Simulation summary

At the HSE06 level, a Si dangling-bond defect with O_3 back-bonding near the interface of nitrided SiO2 on Si0.75Ge0.25(110) under strain to Si (6.1 Å into the amorphous SiO2 from interface 1, total charge +1, reaction: Si-H + H on an anion → bare Si + H2) (remark: one path at one site in one model; this method missed its lab check) shows an E_a (forward) of 0.56 eV, a reverse barrier of 0.15 eV and a reaction energy, ΔE of 0.40 eV. At the HSE06 level, a Si dangling bond backed by two O and one Si near the SiO2/Si(111) interface (1.4 Å into the amorphous SiO2 from interface 1, total charge 0, reaction: Si-H → H in one of that atom's back bonds) (remark: one path at one site in one model; the bonds that change differ from those named; this method missed its lab check) shows an E_a (forward) of 2.73 eV, a reverse barrier of 0.74 eV and a reaction energy, ΔE of 1.99 eV. At the r2SCAN level, a regular Si-N bond close to the interface between nitrided SiO2 and polar-face 4H-SiC (1.2 Å into the 4H-SiC from interface 2, the C face, (000-1), of 4H-SiC against nitrided SiO2, total charge 0, reaction: among the atoms of Si-N + H2O, a step that breaks O-H and forms N-H and Si-O) (remark: one path at one site in one model; a more direct path may be much lower; not checked against measurements) shows an E_a (forward) of 0.45 eV and a reverse barrier of 0.31 eV. At the HSE06 level, an O vacancy near the interface of SiO2 on polar GaN surfaces (6.1 Å into the amorphous SiO2 from interface 1, the Ga face, (0001), of GaN against SiO2, total charge 0, reaction: Si-Si + a free H atom → Si• + H-Si, or a bridge of H) (remark: one path at one site in one model; the start is hardly a minimum; not checked against measurements) shows an E_a (forward) of 0.01 eV and a reaction energy, ΔE of -2.02 eV.